- Al₄Sb₃As (P4̄3m): r²SCAN heat of formation -0.32 eV/atom